DFT results

ilmenite-type NaNbO3 in R-3; PBE; bulk modulus B0 78 GPa [lab value: NaNbO3 (Pbcm): bulk modulus = 157.5 GPa (298 K)]
Ca2Pb3Sn3 in P-4m2, +1.5% biaxial strain in the (001) plane, other dimensions held; PBEsol; mean NN distance 3.392 Å; minimum distance from Sn to its nearest neighbors 3.381 Å; d_max from Sn to its first coordination shell 3.440 Å
ZnPbO2 in P4mm, uniaxial [110] strain of -0.8%; HSE06@PBE; computed Eg^dir 3.079 eV
Bi4S3Te3, atomically thin sheet, biaxial in-plane strain ε = +0.8%; PBE+D3(BJ); strain energy per atom 1.035 meV/atom; average in-plane stress σ2D (+ tensile, − compressive) 0.653 N/m
B20 FeSi, +0.8% isotropic strain within the (001) plane; PBEsol; V/N 11 Å³/atom
Zr2HfCN2 in P3m1; r2SCAN (remark: doubtful: it includes the strain energy of another functional's geometry); formation enthalpy -1.7 eV atom⁻¹
Ga2AlSb3 in Imm2, uniaxial [100] strain of -3%; PET-OMat-S (machine-learned potential); V/N 30 Å³/atom
Ga2AlSbAs2 in P3m1; PBEsol; formation enthalpy -0.2 eV atom⁻¹